DFT results

Within revPBE, a neutral Si vacancy (site 2 of 5) in SnSi5Ge6 (Pm) (24-atom cell, from the pure elements) (remark: doubtful: it includes the strain energy of another functional's geometry) is found to have a defect formation enthalpy ΔHf of 1.82 eV.
Within PW91, a neutral B vacancy (site 1 of 2) in MgHfB4 (Pmmm) (24-atom cell, from the pure elements) (remark: doubtful: it includes the strain energy of another functional's geometry) is found to have a defect formation enthalpy ΔHf of 2.71 eV.
Within DFT (PBE), a neutral H interstitial in IrO2 (P42/mnm) (24-atom cell, Ir-rich) (remark: doubtful: it includes the strain energy of another functional's geometry) is found to have a defect formation enthalpy ΔHf of 0.29 eV.
Within r2SCAN meta-GGA, neutral V(Cd) in stannite Cu2CdGeSe4 (I-42m, no. 121) (32-atom cell, from the pure elements) is found to have a defect formation enthalpy ΔHf of 1.89 eV.
Neutral V(Bi) in a sheet of CdBiO2Cl (20-atom cell, from the pure elements) was studied in DFT (PBEsol), where its defect formation enthalpy ΔHf equals 6.46 eV.
A neutral Cd vacancy (6-fold site) in inverse spinel Cd2SnO4 (Imma) (28-atom cell, from the pure elements) was studied in MACE-MPA-0 (machine-learned potential), where its defect formation enthalpy ΔHf equals 4.70 eV.
A neutral H interstitial in dhcp Al (P63/mmc) (48-atom cell, from the pure elements) was studied in MACE-MPA-0 (machine-learned potential), where its defect formation enthalpy ΔHf equals 0.51 eV.
Neutral Cd(i) in wurtzite CdS (36-atom cell, Cd-rich) was studied in MACE-MPA-0 (machine-learned potential), where its defect formation enthalpy ΔHf equals 1.83 eV.
Within DFT (PBEsol), a neutral Ba interstitial in BaPbHf2O6 (Pmm2) (30-atom cell, from the pure elements) (remark: doubtful: it includes the strain energy of another functional's geometry) is found to have a defect formation enthalpy ΔHf of 0.87 eV.
Neutral Al(As) in ordered Ga0.5Al0.5As0.5Sb0.5 (R3m, no. 160) (28-atom cell, from the pure elements) was studied in DFT-LDA (remark: doubtful: it includes the strain energy of another functional's geometry), where its defect formation enthalpy ΔHf equals 2.66 eV.
Neutral V(P) (site 2 of 3) in ordered GaP0.6As0.2Sb0.2 (Cm, no. 8) (30-atom cell, from the pure elements) was studied in PET-OMat-S+D3(BJ) (machine-learned potential), where its defect formation enthalpy ΔHf equals 3.27 eV.
Within MACE-MPA-0 (machine-learned potential), neutral Li(i) in beta-Si3N4 (P6_3/m, no. 176) (28-atom cell, Si-rich) is found to have a defect formation enthalpy ΔHf of -0.91 eV.
Within PET-OMat-S+D3(BJ) (machine-learned potential), neutral V(N) (next to 1 Ge and 3 Si) in GeSi2N4 (Imma, no. 74) (28-atom cell, from the pure elements) is found to have a defect formation enthalpy ΔHf of 3.83 eV.
A neutral Si-on-C antisite (site 1 of 6) in PbSi5C6 (P3m1) (36-atom cell, from the pure elements) was studied in MACE-MPA-0 (machine-learned potential), where its defect formation enthalpy ΔHf equals 3.52 eV.
Within r2SCAN meta-GGA, neutral V(O) (site 2 of 4) in ordered Hf0.5Zr0.5O2 (Pmmn, no. 59) (48-atom cell, from the pure elements) is found to have a defect formation enthalpy ΔHf of 6.21 eV.
A neutral S vacancy (site 1 of 6) in InSb3S6 (Cm) (30-atom cell, from the pure elements) was studied in r²SCAN+D4 (remark: doubtful: it includes the strain energy of another functional's geometry), where its defect formation enthalpy ΔHf equals 1.40 eV.
Within DFT (PBEsol), neutral V(N) (site 2 of 2) in YSc2Al3N6 (C2/m, no. 12) (36-atom cell, from the pure elements) is found to have a defect formation enthalpy ΔHf of 3.74 eV.
Within DFT-LDA, neutral V(Ta) (4-fold site) in Ta5Si3 (Fmmm, no. 69) (32-atom cell, Si-rich) (remark: doubtful: it includes the strain energy of another functional's geometry) is found to have a defect formation enthalpy ΔHf of 1.90 eV.
Within rev-vdW-DF2, neutral Li(i) in Zn3GeO4 (R3m, no. 160) (32-atom cell, from the pure elements) (remark: doubtful: the cells may differ in a second way, such as a distortion that only some of them made, so their differences needn't come from the stated change) is found to have a defect formation enthalpy ΔHf of -2.53 eV.
Within DFT (PBEsol), neutral V(Cs) in Cs2CdPbF6 (Fm-3m, no. 225) (40-atom cell, from the pure elements) is found to have a defect formation enthalpy ΔHf of 4.40 eV.
Within DFT (PBEsol), neutral V(As) in proustite (Ag3AsS3) (28-atom cell, from the pure elements) is found to have a defect formation enthalpy ΔHf of 1.65 eV.
Within optB88-vdW, a neutral Mo interstitial in Mo2S3Se (P3m1) (24-atom cell, from the pure elements) (remark: doubtful: it includes the strain energy of another functional's geometry) is found to have a defect formation enthalpy ΔHf of 3.17 eV.
Neutral Ga(In) in ordered In0.5Ga0.5N (P-4m2, no. 115) (32-atom cell, from the pure elements) was studied in DFT-LDA (remark: doubtful: it includes the strain energy of another functional's geometry), where its defect formation enthalpy ΔHf equals -0.77 eV.
Within DFT (PBEsol), neutral N(i) in Nb2CN (P-3m1, no. 164) (36-atom cell, from the pure elements) is found to have a defect formation enthalpy ΔHf of 3.47 eV.